Computed values

Q: What does DFT-r2SCAN give for an O atom (bonded to 1 In and 3 Zn; 3.71 Å from the defect) at interstitial H (charge +1; as a hydroxyl; nearest metals Zn at 2.3 Å, In at 2.7 Å, Zn at 2.7 Å, Zn at 2.8 Å and In at 2.8 Å) in amorphous In-Zn oxide (In:Zn = 1:3) (remark: not checked against measurements; a learned potential made the glass; without the cell's charged background, about 0.2 eV higher per unit of positive charge; with the core hole its sign may differ)?
A: The initial-state O 1s core-level binding energy shift relative to the O average in the defect-free film is -0.03 eV and the ΔEB(O 1s, initial state) with respect to the same site in the defect-free cell is 0.25 eV.

Q: What does B2GP-PLYP-D3(BJ)//ωB97X-D3(BJ) give for the gas-phase dissociative electron attachment e⁻ + HNC → NH⁻ + C (parent molecule: hydrogen isocyanide) (remark: not checked against measurements)?
A: The thermochemical onset at 0 K is 8.72 eV.

Q: What does r2SCAN+rVV10 give for one Ni atom on substrate-free monolayer 1H-WS₂ with a W-centred vacancy including three of its first-shell S atoms (cut from the top face) (adatom arriving from the upper side, at its relaxed position)?
A: The Bader charge on the Ni atom is 0.28 e, the Ni magnetic moment (Hirshfeld) is 0.05 Bohr magnetons, the spin moment of the whole cell (N↑ − N↓) is 0 Bohr magnetons, the r_min(Ni–S) is 2.12 Å and the r_min(Ni–W) is 2.65 Å.

Task: estimate the r2SCAN+rVV10//rev-vdW-DF2 result for iPr-dad adsorbed on Co/Si-terminated CoSi2(110) (iPr-dad: 1,4-diisopropyl-1,4-diazabutadiene) (remark: the same calculation in rev-vdW-DF2 missed its lab check on binding energies).
Answer: adsorption Gibbs free energy ΔG_ads(T, p) at T = 200 °C and p = 10 Pa, harmonic approximation -1.50 eV, adsorption Gibbs free energy ΔG_ads(T, p) at T = 300 °C and p = 10 Pa, harmonic approximation -1.17 eV and adsorption Gibbs free energy ΔG_ads(T, p) at T = 400 °C and p = 10 Pa, harmonic approximation -0.85 eV

Q: What does r2SCAN on HSE06 geometries give for the (Al_Ga–Fᵢ) defect complex in monoclinic IGZO (space group No. 10) (Ga and Zn ordered in rows, charge 0, spin 1/2, about C1 symmetry, nucleus: Zn with 5 O at 1.96 to 2.20 Å, 2.2 Å from the atom with the most spin) (remark: the isotropic part lacks core polarization)?
A: The isotropic part of the zinc-67 hyperfine coupling is -20.0 MHz and the b(⁶⁷Zn) (hyperfine convention A∥ = a + 2b) is 1.82 MHz.

Task: estimate the HSE06 ΔSCF result for a Si atom (bonded to 3 C at 1.81 Å; 0.0 Å from the defect's centre; 1.1 Å into the 4H-SiC from the interface at the Si face (0001) of 4H-SiC) at a Si dangling bond (backed by three C) (charge +1; 1.1 Å into the 4H-SiC from the interface at the Si face (0001) of 4H-SiC) in a stack of atomistic model 2 of SiO₂ on the basal planes of 4H-SiC (remark: atoms' shifts narrowly missed their lab check; one small model of the interface; the frozen core made Si's shifts 12% too large in test molecules).
Answer: Si 2p core-level shift relative to the mean binding energy inside defect-free 4H-SiC 1.67 eV

Task: estimate the ωB97M-V//r2SCAN+rVV10 result for the reaction O-H* + Hf(MeCp)2Me(OMe) → O-Hf(MeCp)2(OMe)* + CH4 (Hf(MeCp)2Me(OMe) = methoxo(methyl)bis(methylcyclopentadienyl)hafnium) at a full inhibitor layer of trimethoxy(propyl)silane (bound by Si(nPr)(OMe)3 + H* → SiC5H13O2* + CH4O; 2.5 per nm²) on amorphous HfO2 with 6.7 OH per nm² (1.19 nm² cell) (remark: not checked against measurements; from a constrained structure, not a true saddle; one patch of a glass that a learned potential made).
Answer: apparent barrier (transition state vs. separated reactants) 4.15 eV, activation barrier from the adsorbed state 5.13 eV and inhibitor-induced shift in transition-state energy (inhibited minus uninhibited surface, each at its best site) 4.64 eV

Task: estimate the ωB97M-V//r2SCAN+rVV10 result for H2O adsorbed on a full inhibitor layer of butylphosphonic acid (bound by BuPO3H2 + OH* → PC4H10O3* + H2O; 4.7 per nm²) on OH-terminated amorphous Ta₂O₅ (4.7 OH nm⁻²) (1.27 nm² supercell) (remark: r2SCAN+rVV10 missed its lab check on layers' densities and losses; one patch of a glass that a learned potential made; the reference surface relaxed to a lower form; the slab has a lower form).
Answer: molecular E_ads, negative for exothermic adsorption -0.58 eV

Q: What does PBEsol on r2SCAN+rVV10 geometries give for Zr_Ti at the 180° (100) domain wall in tetragonal PbTiO₃ (under SrTiO₃ epitaxial constraint on a and b, charge state 0, defect at (0.5, 0.5, 0.5) in paraelectric-cell coordinates, wall area per defect 145 Å²) (remark: not checked against measurements)?
A: The defect–domain-wall binding energy (positive = attractive) is 0.073 eV and the absolute difference in defect energy between the two domains is 0.000 eV.

Task: estimate the DFT-r2SCAN result for an In atom (bonded to 6 O at 2.10 to 2.30 Å) in amorphous InGaO_x (In/Ga = 3/1) (pristine, quenched model 2) (remark: such values missed their lab check, which had only other elements; a learned potential made the glass).
Answer: ¹¹⁵In NMR quadrupolar coupling parameter C_Q -168 MHz and EFG asymmetry parameter η 0.85

Q: What does transition-state theory on optB88-vdW//r2SCAN+rVV10 (no better than guessing on published processes) give for the initial uptake of tricarbonyl(2,3-dimethylbutadiene)ruthenium after the inhibitor acetylacetone (enol) (100 Pa; a layer with a one-molecule gap in each cell wherever it stays) on bare Ru(0001) surface versus an amorphous Si₃N₄ surface with 4.3 NH₂ per nm² and 4.3 NH per nm² (precursor partial pressure 10 Pa) (remark: r2SCAN+rVV10 missed its lab check on sticking probabilities; first steps on ideal surfaces, not a film's selectivity; one patch of a glass that a learned potential made; the slab has a lower form; this approach missed its lab check on selectivity; uptake on Ru(0001) may be too high)?
A: The log10[uptake rate on Ru(0001) / uptake rate on Si₃N₄] at 150 °C is 15.7, the log10[uptake rate on Ru(0001) / uptake rate on Si₃N₄] at 250 °C is 13.6 and the log10[uptake rate on Ru(0001) / uptake rate on Si₃N₄] at 350 °C is 12.0.

Q: What does r2SCAN-D4//ωB97X-D3(BJ) give for the gas-phase reaction between CrO₂Cl₂ and H₂ yielding the addition product Cr(OH)₂Cl₂ (remark: not checked against measurements)?
A: The enthalpy of reaction at 298 K is -160.7 kJ mol⁻¹.